First-principles data

crystal & symmetry & system & functional & result \\
\hline
Co2 Sn1 Y1 & Fm-3m, No. 225 & - & DFT-PBEsol & volume 16 Å³ per atom \\
F2 Mn2 O1 Se2 Sr2 & I4/mmm, No. 139 & at 12 GPa & PET-OMat-S (machine-learned potential) & lowest optical phonon at the zone centre (negative if imaginary) 89.02 cm⁻¹ \\